Calculations on hexagonal Mg(0001) on top of orthorhombic IrGe(101) with r²SCAN+rVV10 yield a W_sep of 2.52 J/m^2, a shortest interfacial contact distance of 2.59 angstrom and a contact potential difference (CPD) of -1.13 eV. Calculations on Pca21 PtGeSe(010) on Fm-3m PbS(100) with r²SCAN+rVV10 yield a W_sep of 0.508 J/m^2, a shortest interfacial contact distance of 3.10 angstrom and an interface dipole of 0.512 eV. Calculations on cubic TmTl(110) on top of tetragonal SmSF(001) with r²SCAN+rVV10 (remark: this method failed a lab check: work of separation) yield a W_sep of 1.13 J/m^2. With r²SCAN+rVV10, we obtain for orthorhombic La₃TaO₇(100) on top of tetragonal Cu₂ZnSnS₄(001) a W_sep of 1.79 J/m^2, a shortest interfacial contact distance of 1.98 angstrom and an interface dipole of -2.96 eV. With r²SCAN+rVV10, we obtain for tetragonal Bi₂O₂Se(101) on top of GaSe(0001) (P6̄m2) a W_sep of 0.266 J/m^2, a shortest interfacial contact distance of 3.37 angstrom and an interface dipole of -0.0134 eV. Calculations on cubic Fe₄N(100) on top of cubic Al(100) with r²SCAN+rVV10 yield a W_sep of 4.12 J/m^2, a shortest interfacial contact distance of 2.43 angstrom and a contact potential difference (CPD) of -0.140 eV. With r²SCAN+rVV10, we obtain for tetragonal InGaSb₂(100) [zincblende (110)] on top of cubic GaAs(110) a W_sep of 0.704 J/m^2, a shortest interfacial contact distance of 2.39 angstrom and an interface dipole of -0.410 eV. Calculations on hexagonal Ti₂InN(0001) on top of tetragonal Nd₂O₂Te(103) with r²SCAN+rVV10 (remark: this method failed a lab check: work of separation) yield a W_sep of 2.08 J/m^2. Calculations on trigonal MgBr₂(0001) on top of tetragonal SnO₂(110), lattice match 3 with r²SCAN+rVV10 yield a W_sep of 0.254 J/m^2, a shortest interfacial contact distance of 3.11 angstrom and an interface dipole of -0.115 eV. Calculations on Fm-3m Ni(111) on F-43m BP(111)B with r²SCAN+rVV10 (remark: this method failed a lab check: work of separation) yield a W_sep of 3.11 J/m^2. Calculations on hexagonal InN(101̄0) on top of rhombohedral Sr₂NI(0001) with r²SCAN+rVV10 yield a W_sep of 0.322 J/m^2, a shortest interfacial contact distance of 3.17 angstrom and an interface dipole of 0.761 eV. With r²SCAN+rVV10, we obtain for cubic Na(110) on top of hexagonal MnSb(101̄0) a W_sep of 1.28 J/m^2, a shortest interfacial contact distance of 3.07 angstrom and a contact potential difference (CPD) of -1.65 eV.